Task: estimate the ωB97X-D3(BJ) result for gaseous Sn(allyl)2⁻ (doublet, rearranged, anion of: bis(allyl)tin).
Answer: stockholder (Hirshfeld) charge on Sn -0.20 e and net Hirshfeld spin population at the Sn site 0.83

Task: estimate the B2GP-PLYP-D3(BJ)//ωB97X-D3(BJ) result for the CF₂⁻ + C₂F channel of dissociative attachment to C₃F₃ in the gas phase (parent molecule: trifluoropropargyl radical) (remark: not checked against measurements).
Answer: thermodynamic threshold energy at 0 K 3.86 eV

Q: What does harmonic transition-state theory on optB88-vdW//rev-vdW-DF2 give for the reaction CoCl2* + SiCl3* → CoCl* + SiCl4* on Si-terminated CoSi2(111) (remark: the same calculation in rev-vdW-DF2 missed its lab check on barriers; further bonds break past the saddle)?
A: The log10(kf/s⁻¹) at 200 °C, per site at unit coverages is 1.6, the log10(kf/s⁻¹) at 300 °C, per site at unit coverages is 3.6, the log10(kf/s⁻¹) at 400 °C, per site at unit coverages is 4.9 and the log10 of the site-normalized backward rate constant in s⁻¹ at unit coverages, 300 °C is 9.4.

Task: estimate the r²SCAN ΔSCF on r²SCAN+rVV10 geometries result for a C atom (bonded to H, 2 C and Mg; one of 7 alike) of intact adsorbed MgCp2 on β-Si3N4(0001) with 6.0 NH2 and 6.0 NH per nm² (coverage 0.67 per nm²) (remark: not checked against measurements; partly dissociated, with a bond stretched by over 18%).
Answer: C 1s core-level shift (CLS) referenced to the C atom with H, 2 C and Mg neighbors in an isolated MgCp2 molecule -1.97 eV, initial-state part of the C 1s shift (relative to C bonded to H, 2 C and Mg in gaseous MgCp2) -1.09 eV and final-state (screening) part of the C 1s shift (relative to C bonded to H, 2 C and Mg in gaseous MgCp2) -0.88 eV

Q: What does LAK on r²SCAN geometries give for an O atom (bonded to 2 Ga and 1 Zn; 3.50 Å from the defect) at interstitial H (charge +1; as a hydroxyl; nearest metals Ga at 2.5 Å, Zn at 2.6 Å, Ga at 2.8 Å, Ga at 3.4 Å and Zn at 3.5 Å) in amorphous ternary oxide containing gallium and zinc in a mole ratio of 5 to 1 (remark: such values missed their lab check; a learned potential made the glass; includes a lasting rearrangement of the glass)?
A: The ¹⁷O C_Q is -4.63 MHz.

Q: What does DFT-PBEsol give for Au_Al–V_Al defect complex in AuAl in No. 11 (β = 92°) (remark: the same calculation in r2SCAN missed its lab check on diffusion in compounds)?
A: The effective E_f of the defect in stoichiometric material at 300 °C is 1.80 eV.

Task: estimate the RPBE//r²SCAN+rVV10 result for the reaction 1/2 F2(g) → F(surface) on aluminum (111) surface, bare before adsorption, with 1.2 × 10¹⁴ F atoms/cm² adsorbed (simulation cell with a 0.83 nm² cross-section parallel to the surface) (remark: r2SCAN+rVV10 missed its lab check).
Answer: coverage-averaged reaction energy, 0 → this coverage -3.84 eV

Q: What does RPBE-D3//r²SCAN+rVV10 give for W(CO)6 adsorbed on hydroxylated α-Al2O3(0001), with 15.3 bridging OH per nm² (coverage 0.73 per nm², intact) (remark: not checked against measurements)?
A: The adsorption energy, negative when adsorption is favourable is -0.51 eV.